crystal & symmetry & functional & hole-band spin splitting [meV] & k-linear spin-splitting coefficient of the valence band [eV Å] & CB spin splitting [meV] & k-linear conduction-band spin-splitting coefficient [eV Å] \\
\hline
triclinic C$_{13}$H$_{21}$Cl$_{2}$FN$_{2}$Pd & P$\bar{1}$, no. 2 & r²SCAN + SOC & 0.00 & 0.00 & 0.00 & 0.00 \\